SrNbO3 (space group P4/mbm) (+1.6% uniaxial strain along [001], other dimensions held) was studied in DFT-LDA, where its avg. NN distance rNN equals 2.138 Å, its distance from niobium to the closest atom in its first coordination shell equals 2.004 Å and its longest Nb–neighbour distance in the first coordination sphere equals 2.037 Å.
Within DFT (PBEsol), SnCdS2 (space group R-3m) (lattice parameters set to PbCdS2 values) is found to have an avg. NN distance rNN of 2.794 Å and a mean Sn-site bond distance (CN = 6) of 2.895 Å.
Within DFT (PBE), ZrTi5N6 (space group C2/m) (biaxially strained by -3% in the (001) plane, cell otherwise fixed) is found to have an avg. NN distance rNN of 2.077 Å, a distance from nitrogen to the closest atom in its first coordination shell of 2.050 Å and a longest N–neighbour distance in the first coordination sphere of 2.210 Å.
NaSrP (space group P-62m) (biaxially strained by +1% in the (0001) plane, cell otherwise fixed) was studied in DFT (PBE), where its avg. NN distance rNN equals 3.043 Å, its distance from sodium to the closest atom in its first coordination shell equals 2.932 Å and its longest Na–neighbour distance in the first coordination sphere equals 3.588 Å.
Sn4SSeTe2 (space group C2/m) (on the lattice of Ge4SSeTe2) was studied in DFT (PBE), where its avg. NN distance rNN equals 2.828 Å and its mean Sn-site bond distance (CN = 6) equals 2.895 Å.
Within DFT (PBEsol), Sn2SbBr (space group P-6m2) (lattice parameters set to Sn2SbCl values) is found to have an avg. NN distance rNN of 3.062 Å and a mean Br-site bond distance (CN = 6) of 3.140 Å.
Ba2YTi3O8 (space group P4/mmm) (+3% shear deformation between [001] and [100]) was studied in DFT (PBE), where its avg. NN distance rNN equals 2.131 Å, its distance from titanium to the closest atom in its first coordination shell equals 1.961 Å and its longest Ti–neighbour distance in the first coordination sphere equals 2.109 Å.
Within r²SCAN+rVV10, ScB2N3 (space group C2/m) (lattice parameters set to AlB2N3 values) is found to have an avg. NN distance rNN of 1.514 Å and a mean Sc-site bond distance (CN = 3) of 2.013 Å.
A 2D slab of SnPtS2Se2 (uniaxial strain of +2% in the sheet plane, transverse to the shortest primitive vector, no Poisson relaxation) was studied in r2SCAN meta-GGA, where its avg. NN distance rNN equals 2.485 Å, its vertical height h between the lowest and highest atoms equals 2.862 Å, its distance from selenium to the closest atom in its first coordination shell equals 2.505 Å and its longest Se–neighbour distance in the first coordination sphere equals 2.707 Å.
Within DFT (PBE), Fe2BSb (space group P21) (+2.25% biaxial strain in the (001) plane, other dimensions held) is found to have an avg. NN distance rNN of 2.176 Å, a distance from iron to the closest atom in its first coordination shell of 1.975 Å and a longest Fe–neighbour distance in the first coordination sphere of 2.216 Å.
Within r2SCAN meta-GGA, BeIn2P2S (space group P-6m2) (lattice parameters set to BeLu2P2S values) is found to have an avg. NN distance rNN of 2.376 Å and a mean In-site bond distance (CN = 6) of 2.786 Å.
NbHfTe4 (space group P-6m2) (lattice parameters set to NbReTe4 values) was studied in rev-vdW-DF2, where its avg. NN distance rNN equals 2.817 Å and its mean Hf-site bond distance (CN = 6) equals 2.845 Å.
Within DFT (PBEsol), PtNi3Si4 (space group Cmmm) (lattice parameters set to PtNi3Al4 values) is found to have an avg. NN distance rNN of 2.485 Å and a mean Si-site bond distance (CN = 14) of 2.695 Å.
Within DFT (PBEsol), NbMo3C2N2 (space group P3m1) (uniaxially strained by +1.6% along [11-20], zero transverse strain) is found to have an avg. NN distance rNN of 2.174 Å, a distance from carbon to the closest atom in its first coordination shell of 2.150 Å and a longest C–neighbour distance in the first coordination sphere of 2.247 Å.
Within DFT (PBEsol), HfWO4 (space group Pc) (+2.4% shear strain between [001] and [010]) is found to have an avg. NN distance rNN of 2.037 Å, a distance from hafnium to the closest atom in its first coordination shell of 2.031 Å and a longest Hf–neighbour distance in the first coordination sphere of 2.185 Å.
HfSi4C5 (space group R3m) (lattice parameters set to TiSi4C5 values) was studied in DFT (PBE), where its avg. NN distance rNN equals 1.892 Å and its mean Hf-site bond distance (CN = 4) equals 2.086 Å.
Within DFT (PBE), Pb2ZrTiO6 (space group P4mm) (uniaxially strained by +2% along [100], zero transverse strain) is found to have an avg. NN distance rNN of 2.072 Å, a distance from zirconium to the closest atom in its first coordination shell of 1.942 Å and a longest Zr–neighbour distance in the first coordination sphere of 2.108 Å.
Within DFT (PBEsol), SbFeCTe (space group Pmn21) (lattice parameters set to RuFeCTe values) is found to have an avg. NN distance rNN of 2.076 Å and a mean Sb-site bond distance (CN = 3) of 2.031 Å.
Within DFT (PBEsol), Ta2NbN3 (space group P-62m) (+4.5% shear deformation between [1-100] and [11-20]) is found to have an avg. NN distance rNN of 2.076 Å, a distance from nitrogen to the closest atom in its first coordination shell of 2.030 Å and a longest N–neighbour distance in the first coordination sphere of 2.165 Å.
Mg2Cd3Zn3O8 (space group P3m1) (biaxially strained by +2.4% in the (11-20) plane, cell otherwise fixed) was studied in DFT (PBEsol), where its avg. NN distance rNN equals 2.034 Å, its distance from cadmium to the closest atom in its first coordination shell equals 2.176 Å and its longest Cd–neighbour distance in the first coordination sphere equals 2.249 Å.
Within DFT (PBE), TaNb (space group Cmmm) (lattice parameters set to TaMo values) is found to have an avg. NN distance rNN of 2.759 Å and a mean Nb-site bond distance (CN = 8) of 2.800 Å.
FeVO4-II (+0.75% shear deformation between [001] and [010]) was studied in r2SCAN meta-GGA (remark: not the ground state), where its avg. NN distance rNN equals 1.755 Å, its distance from vanadium to the closest atom in its first coordination shell equals 1.668 Å and its longest V–neighbour distance in the first coordination sphere equals 1.778 Å.
TiIrSi4 (space group R-3m) (lattice parameters set to TiNiSi4 values) was studied in DFT (PBEsol), where its avg. NN distance rNN equals 2.423 Å and its mean Ir-site bond distance (CN = 8) equals 2.415 Å.
Within DFT (PBEsol), Na5LiSe6 (space group P-62m) (uniaxially strained by +1.6% along [001], zero transverse strain) is found to have an avg. NN distance rNN of 2.711 Å, a distance from sodium to the closest atom in its first coordination shell of 2.962 Å and a longest Na–neighbour distance in the first coordination sphere of 3.109 Å.